Calculated properties

compound	symmetry	theory	interband part of Im ε(ω) at a photon energy of 3 eV	interband part of Im ε(ω) at a photon energy of 5 eV
Sc4Ni5Zn	P4/mmm	r2SCAN	12	10